Computed values

With transition-state theory on rev-vdW-DF2//r2SCAN+rVV10 (no better than guessing on published processes), we obtain for the initial uptake of isopropoxodimethylaluminium after the inhibitor aniline (100 Pa; a layer with a one-molecule gap in each cell wherever it stays) on bare W(110) vs. a-SiO2 (4.1 OH/nm²) (precursor at 10 Pa) (remark: this method missed its lab check on sticking probabilities; first steps on ideal surfaces, not a film's selectivity; one patch of a glass that a learned potential made; the reference surface relaxed to a lower form; the slab has a lower form; this approach missed its lab check on selectivity; uptake on SiO2 may be too high; uptake on W(110) may be too high) a log10 of the uptake rate on W(110) over that on SiO2 (150 °C) of 0.0, a log10 of the uptake rate on W(110) over that on SiO2 (250 °C) of 0.0 and a log10 of the uptake rate on W(110) over that on SiO2 (350 °C) of 0.0.